compound & space group & case & method & calculated min. direct gap [eV] \\
\hline
KInGe2O6(0 0 1) surface & No. 15 & d_slab = 5.4 Å & hybrid DFT (HSE06) & 2.597 \\